DFT results

DFT-r2SCAN run on YAlTeO6 (P312) finished: heat of formation = -2.60 eV atom⁻¹